Simulation summary

| Formula | Symmetry | Functional | Remark | Energy of mixing from ScO2 and ScS2 in the C2/m structure [meV/atom] |
|---|---|---|---|---|
| ScSO | Cm, no. 8 | DFT-LDA | doubtful: it includes the strain energy of another functional's geometry | 94.62 |